Simulation summary

Formula	Space group	System	Functional	Remark	Result	lab value
La6GeTe3S2	C2/m	-	PBEsol	-	mean density of states in a window of roughly ±0.4 eV centred on E_F 0.474 states/eV per atom	-
elpasolite-type AlNaCs2F6	-	-	HSE06	-	a 8.670 Å; ρ 4.380 g/cm³; mean nearest-neighbour distance 2.152 Å; minimum nearest-neighbour distance 1.837 Å	a = 8.628 Å (cubic elpasolite, high-pressure form)
BaO6Br2	C2/c	V_Br[0], 36-site supercell, all Δμ = 0 relative to the elemental phases	r2SCAN+rVV10	doubtful: it relaxed to a cell whose proportions differ from the given one's by over 8%	defect formation energy 1.5 eV	-
Ag2RhMg6	P-3m1	(0001) face, 8.7 Å slab	BEEF-vdW	doubtful: it includes the strain energy of another functional's geometry	γ_surf 0.9 J m-2	-
LaPd8Ni4	I4/mmm	neutral N interstitial, 26-atom cell	r²SCAN	-	largest host-atom relaxation distance 0.206 Å	-
BeHg2Te3	Cmc21	(100) surface, 13.1 Å film	r²SCAN	-	γ_surf 0.1 J m-2	-
Ga3AgSr2	Fmmm	Si_Ga (site 1 of 2), 1 of 18 replaced	HSE06	-	mean density of states in a window of roughly ±0.4 eV centred on E_F 0.435 states/eV per atom	-
PtNiTe10	C2/m	-	PBEsol	-	average volume per atom 28 Å3/atom	-
Ti2N2S	Cmc21	(010) face, 5.9 Å slab	PBEsol	-	electron affinity 3.6 eV	-
YTOS	I4/mmm	(101) face, 7.4 Å slab	r2SCAN+rVV10	-	electron affinity 3.6 eV	-
SrAg2GaGe	I4mm	(100) surface, 6.7 Å film	HSE06	-	mean density of states in a window of roughly ±0.2 eV centred on E_F 0.426 states/eV per atom	-
ScLaP2	R-3m	(10-10) face, 11.5 Å slab	PBEsol	-	γ_surf 1.5 J m-2	-
AlGaBa	P3m1	Ba_i[0], 54-site supercell, all Δμ = 0 relative to the elemental phases	HSE06	doubtful: it includes the strain energy of another functional's geometry	defect formation energy 2.1 eV	-
RhPdAs	-	(10-10) film, about 11 Å thick (on the ordered crystal's own axes), with Pt for the outermost Pd	SOGGA	-	calculated band gap E_g 0.0 eV	-
Ga2CoFe4	R-3m	-	N12	-	mean density of states in a window of roughly ±0.4 eV centred on E_F 0.835 states/eV per atom; spin polarization near the Fermi level -21.42 %; largest local magnetic moment (spin contribution) 2.253 μ_B	-
CoIrSc2	Fm-3m	Co_Ir[0], 32-site supercell, all Δμ = 0 relative to the elemental phases	HSE06	doubtful: it includes the strain energy of another functional's geometry	defect formation energy 1.8 eV	-
Mn2YB2	I4/mmm	-	r²SCAN	-	mean density of states in a window of roughly ±0.4 eV centred on E_F 0.449 states/eV per atom; spin polarization near the Fermi level -17.94 %; largest local magnetic moment (spin contribution) 2.207 μ_B	-
Pd2Ca5	P-1	Ti_Ca (4-fold site), 1 of 20 replaced	r²SCAN	-	mean density of states in a window of roughly ±0.4 eV centred on E_F 0.710 states/eV per atom	-
CsCl-type LaTl	Pm-3m	(110) surface, 11.1 Å film	PBEsol	-	γ_surf 0.8 J m-2	-
Au2MgF8	C2/m	-	HSE06+D3	-	calculated minimum vertical band gap 3.859 eV	-
SrCaNb2O6	I-42m	-	MACE-MPA-0 (machine-learned potential)	-	formation energy per atom -2.9 eV per atom	-
nickel cobaltite	I41/amd	Pt_Ni, 1 of 4 replaced	PBEsol	-	energy of substitution 2.9 eV	-
langasite-type Ba3Ga3Si2NbO14	-	Sb_Si, 1 of 4 replaced	r²SCAN	-	a 8.618 Å; lattice parameter c 5.228 Å; average nearest-neighbor distance at the 4-coordinate dopant site 1.973 Å; volume change per atom 2.444 %	-
MnCs2F2Cl4	I4/mmm	(100) face, 13.8 Å slab	HISS	-	electron affinity 5.8 eV	-